Simulation summary

When the band of the bend of OH bonded to Si (mixed with the Si-O stretch of OH bonded to Si; motion of the slab's own bonds; 2 modes per cell) at the reacting site before the step O-H* + SiMe3(OEt) → O-SiMe2(OEt)* + CH4 on OH-terminated α-cristobalite SiO2(101) with 4.9 single Si-OH groups per nm² (1.6 nm² cell) is calculated with PBEsol (remark: such values missed their lab check in r2SCAN+rVV10), the ω_harm (intensity-weighted mean) is 991 cm-1.
When the band of the symmetric Ge-H stretch of GeH3 bonded to Sn (one mode per cell) at the reacting site after the step Ge2H6(g) → GeH3* + GeH3* (at the two atoms of one dimer (bare Si and bare Sn)) on otherwise H-terminated Si(001)-2×1 (2.4 nm² cell) is calculated with PBEsol (remark: the product may have lower forms), the harmonic frequency ω is 2064 cm-1.
When the band of the antisymmetric deformation of CH3 bonded to N (the higher in wavenumber of 2 such; one mode per cell) at the reacting site after the step NMe2* → MeN=CH2* + H* (earlier: NMe2 is adsorbed alone) on clean (0001) surface of ruthenium (1.0 nm² cell) is calculated with rev-vdW-DF2 (remark: such values missed their lab check in r2SCAN+rVV10; the product may have lower forms), the harmonic frequency ω is 1418 cm-1.